Simulation summary

| compound | symmetry | functional | heat of formation [eV atom⁻¹] |
|---|---|---|---|
| PdNa2S2 | Immm, #71 | r²SCAN+rVV10 | -1.0 |